{"compound": "F diffusion along the coincidence interface of Ir(111) with Ta-terminated WC-type TaN(0001)", "system": "matched at 16:13 surface cells, rotated by 13.9°, TaN strained by 2.7% and 2.7%", "method": "DFT (PBEsol)", "remark": "the same calculation in r2SCAN missed its lab check; an idealized interface; metastable, as the host can rebuild around the defect", "activation energy in the easiest direction minus the bulk's [eV]": 0.27, "activation energy in the easiest direction minus the bulk's, plus the segregation energy [eV]": -3.84}